{"compound": "PrAgZnAs2", "space_group": "P3m1", "method": "r2SCAN meta-GGA", "bulk modulus B [GPa]": 76}
{"compound": "Y2Hf2N3", "space_group": "R-3m", "method": "r2SCAN, for its lowest face", "surface energy [J/m²]": 1.32, "electron work function [eV]": 2.86}